Simulation summary

According to HSE12s, TaNi5 (C2/m) has a density of states within about 0.2 eV of the Fermi level of 0.428 states/eV per atom.
At the GGA-PBEsol level, the (010) surface of VPd6Cu5 (Cmmm) (11.7 Å film) shows a density of states within about 0.2 eV of the Fermi level of 0.568 states/eV per atom.
At the r²SCAN level, hexagonal Sc<sub>6</sub>IrSb<sub>2</sub> (P-62m, No. 189) shows a density of states within about 0.2 eV of the Fermi level of 1.119 states/eV per atom.
At the BEEF-vdW level, tetragonal Y<sub>5</sub>RuAg<sub>4</sub>(101) (P4/mmm, No. 123) (slab thickness = 10.3 Å) shows a density of states within about 0.2 eV of the Fermi level of 0.880 states/eV per atom.